First-principles data

One triplet O2 molecule in amorphous phase of MgAl₂O₄ (in the limiting constriction of one cell, whose centre lies 1.03 Å from the nearest atom of the undistorted network, shortest contact 1.90 Å for O···Al) was studied in r2SCAN+rVV10 (remark: not checked against measurements; a learned potential made the glass; bonds of the glass change; the search can miss sites where the gas takes an electron or reacts; for the intact gas, which may also react with the glass; the gas reacts beyond the saddle; the barrier is only a lower bound for its path; the gas is partly an ion, which semilocal DFT favours; some of the gas's spin passes to the glass; a lower path may be missing), where its energy barrier for permeation from the gas phase to the highest saddle point on the most favourable path through the glass equals 3.11 eV, its E_TS − E_min for diffusion (TS: highest point of the easiest path through the glass, min: lowest-energy site) equals 2.48 eV and its ZPVE contribution to the permeation energy barrier equals 0.05 eV.

the aqueous cleavage of the Si-N bond of Si(NH2)2(OH)-N(SiH3)2 (a cluster model of silicon nitride) by two HF (3 further explicit waters, etchant at 1 mol/L, its parts already together, associative path) was studied in ωB97M-V/SMD//B3LYP-D4 (remark: this method missed its lab check; the change with temperature is unreliable; probably overstates the barrier, as another protonated group would leave first; ωB97M-V's Si-N barriers are far below those from measured etch rates), where its Gibbs free energy barrier at 80 °C (largest rise from the reactants or any preceding minimum) equals 81.1 kJ/mol and its common logarithm of the transition-state theory (TST) rate per bond per second with 1 molar pre-associated etchant at 80 °C equals 0.9.

Within ωB97M-V//ωB97X-D3(BJ), gaseous Ge(OH)(iPr-amd) (name: (N,N'-diisopropylacetamidinato)(hydroxo)germanium) (remark: not checked against measurements; the ion is at best metastable) is found to have a vertical detachment energy of the isomerized anion of 1.00 eV.

one Cd atom on free-standing monolayer 1H-WS2 with O in place of one S of the upper face (where it lands from below) was studied in r2SCAN+rVV10, where its electrons lost by Cd according to Bader charge analysis equals 0.08 e, its Cd magnetic moment (Hirshfeld) equals 0.00 Bohr magnetons, its net spin magnetization equals 0.0 Bohr magnetons and its shortest Cd–S interatomic distance equals 3.45 Å.

Within PBE0-D3(BJ)/SMD//B3LYP-D4 with 12 explicit outer waters, [Hf(OH)₄(H₂O)₂](aq) + C₄H₇NO₄(aq) = [Hf(C₄H₅NO₄)(OH)₂(H₂O)₃](aq) + H₂O (ligand, in any protonation state: iminodiacetate) (remark: not checked against measurements, and ωB97M-V/SMD's mean absolute error on binding constants is 2.5 log units) is found to have a log K value for the reaction at 25 °C of 9.0.

Within PBEsol ΔSCF on HSE06 geometries, a Si atom (bonded to 4 Si at 2.34 to 2.36 Å; 3.0 Å from the defect's centre; 6.5 Å into the Si from the interface) at interstitial H (charge +1; 7.0 Å into the Si from the interface) in a stack of SiO2 on Si(001) (remark: atoms' shifts narrowly missed their lab check; one small model of the interface; the frozen core made Si's shifts 12% too large in test molecules) is found to have a Si 2p core-level shift relative to the same atom in the defect-free structure of 0.37 eV, a Si 2p chemical shift due to initial-state effects, relative to the same atom in the defect-free system of 0.38 eV and a ΔE_B^final(Si 2p), screening term only, vs. the same atom without the defect of -0.01 eV.

Within hybrid DFT (HSE06), the F_O–C_O pair in c-In₂O₃ (charge 0, spin 1/2, about C1 symmetry, nucleus: O with 4 In at 2.14 to 2.33 Å, 2.79 Å from the atom with the most spin) (remark: this charge is never the stable one) is found to have an isotropic hyperfine interaction with the oxygen-17 nucleus of -43.9 MHz, an axial component of the ¹⁷O hyperfine tensor, (A∥ − A_iso)/2 of -15.6 MHz, a ¹⁷O quadrupole coupling constant of 2.49 MHz, a η_EFG of 0.15, a Voronoi atomic spin population ρ of 0.092 electrons and a s-orbital spin population in the atom's PAW sphere of 0.006 electrons.

a near-interface Si dangling bond backed by three O, SiO₂ on Si₀.₇₅Ge₀.₂₅(001) strained to Si (3.6 Å into the amorphous SiO2 from interface 2, total charge 0, reaction: Si• + H2O → Si-OH + H) was studied in HSE06 + transition-state theory with a kT/h prefactor (remark: one path at one site in one model; the bonds that change differ from those named; the released atom ends up bonded, not free; not checked against measurements), where its log10 of the ZPE-corrected reverse rate constant in s⁻¹ at 125 °C equals -9.7 and its log10 of the ZPE-corrected reverse rate constant in s⁻¹ at 400 °C equals -0.2.

Within binary-encounter-Bethe (BEB) theory on Hartree-Fock orbitals with an ωB97M-V threshold, gaseous BF3(NCMe) (name: (acetonitrile)trifluoroboron) (remark: this method missed its lab check; its ionization threshold is unsure) is found to have a total electron-impact ionization cross section at the peak of 9.61 Å².

the gas-phase conversion of InHCl₂ to InH₂Cl via protonolysis by H₂ with release of HCl was studied in ωB97M-V//ωB97X-D3(BJ) (remark: this method missed its lab check on activation energies), where its activation enthalpy at 298 K relative to the separated reactants on the singlet surface equals 126.4 kJ/mol.

the gas-phase protolysis TaCl5 + PH3 → Ta(PH2)Cl4 + HCl was studied in CCSD(T)//ωB97X-D3(BJ) (remark: the same calculation in ωB97M-V missed its lab check on transition metals' reaction enthalpies), where its enthalpy change from reactants to products at 298 K equals 79.6 kJ/mol.

a 4-atom Ag cluster on monolayer MoSe2 (lowest form found, unreacted with the surface) was studied in rev-vdW-DF2 (remark: the same calculation in r2SCAN+rVV10 missed its lab check), where its island binding energy per atom with respect to well-separated adatoms (> 0 if bound) equals 0.82 eV, its ΔE per atom relative to bulk metal equals 1.25 eV, its mean adsorption energy per atom relative to free atoms (positive = exothermic) equals 1.51 eV and its splitting energy into 2-atom + 2-atom adsorbed clusters equals 1.14 eV.

Within HSE06 on r2SCAN geometries, an O atom (neighbours Ga at 1.80 Å (which has 3 O), Ga at 1.91 Å (4 O), Zn at 1.96 Å (4 O); 4.36 Å from the defect) at an O vacancy holding one H (charge 0; as H on metal; the missing O was bonded to 2 In and 2 Zn; nearest metals In at 2.0 Å, Zn at 2.2 Å, Zn at 2.2 Å, In at 2.2 Å and Ga at 2.7 Å) in amorphous InGaZnO4 of low density (5.24 g/cm³) (remark: not checked against measurements; a learned potential made the glass; it may ionize in a larger cell; this form is never the stable one in HSE06) is found to have a ¹⁷O Fermi contact term of -48.2 MHz, a smallest-magnitude principal component of the oxygen-17 hyperfine interaction of -33.6 MHz, an intermediate-magnitude ¹⁷O A-tensor principal component of -33.8 MHz and a ¹⁷O HFC tensor principal value of greatest magnitude of -77.3 MHz.

Within hybrid DFT (HSE06), Cl migration by the interstitial mechanism in zinc-blende GaAs [F-43m] (path: the lowest for long-range travel, charge -1) (remark: the same calculation in r2SCAN missed its lab check) is found to have a ΔP_min, lowest principal value of the transition-state elastic dipole tensor less the orientational average of the ground-state one (P > 0 for expansion) of -4.7 eV, a middle eigenvalue of ΔP = P_saddle − ⟨P_ground state⟩, with ⟨ ⟩ the average over orientations (positive for lattice expansion) of -1.1 eV and a largest principal value of the saddle-point elastic dipole tensor relative to the orientationally averaged ground-state dipole tensor (positive for lattice expansion) of 9.6 eV.

Mg_Hf in HfO₂ [Pca2₁] (charge -1, spin 1/2, about C1 symmetry, nucleus: O with 3 Hf at 2.05 to 2.15 Å, 2.76 Å from the atom with the most spin) was studied in hybrid DFT (HSE06) (remark: this charge is never the stable one; the electron may be partly the host's own), where its isotropic hyperfine interaction with the oxygen-17 nucleus equals -5.41 MHz, its axial component of the ¹⁷O hyperfine tensor, (A∥ − A_iso)/2 equals -4.32 MHz, its ¹⁷O quadrupole coupling constant equals 2.40 MHz, its η_EFG equals 0.65, its Voronoi atomic spin population ρ equals 0.022 electrons and its s-orbital spin population in the atom's PAW sphere equals 0.001 electrons.

an O vacancy near the interface of amorphous ZrO2 on amorphous Al2O3 (0.9 Å into the amorphous Al2O3 from interface 1) was studied in HISS (remark: one site in one model; a metastable level in HSE06; includes a wider rearrangement of the stack; a lower structure may be missing; the same calculation in HSE06 missed its lab check), where its E_t − E_v (+2/+1), a-ZrO₂ equals 5.26 eV.